| Formula | Symmetry | System | Method | Remark | Formation enthalpy [eV per atom] |
|---|---|---|---|---|---|
| monoclinic IrSnSe₄ | C2/m, no. 12 | two-dimensional structure, thickness 1 layer | PET-OMAD-S (machine-learned potential) | doubtful: it includes the strain energy of another functional's geometry | -0.31 |
| MgNi4As2 | P42/mnm | - | r2SCAN+rVV10 | - | -0.33 |
| monoclinic Hf₅TiRh₈In₂ | P2/m, no. 10 | - | r2SCAN | - | -0.87 |
| hexagonal Nb₄InC₂P | P6̄m2, no. 187 | - | r2SCAN+SOC | doubtful: it includes the strain energy of another functional's geometry | -0.75 |
| Li2NbF6 | P-31m | - | PET-MAD-S 1.6 (machine-learned potential) | - | -3.23 |
| tetragonal Zr₂Sn₂FeNi | P42₁2, no. 90 | - | r2SCAN | doubtful: it includes the strain energy of another functional's geometry | -0.30 |
| orthorhombic TaCoGe | Pnma, no. 62 | - | PBEsol | - | -0.48 |
| trigonal YScAu₂Ga₂ | P3̄m1, no. 164 | - | r2SCAN+SOC | - | -0.90 |